Simulation summary

DFT (PBEsol) run on V at the Σ5 (210)[001] symmetric tilt grain boundary in bcc Mo, one solute atom per 0.89 nm² (remark: the same calculation in r2SCAN missed its lab check) finished: segregation energy from a substitutional site in bulk Mo (negative if bound) (most stable site) = 0.00 eV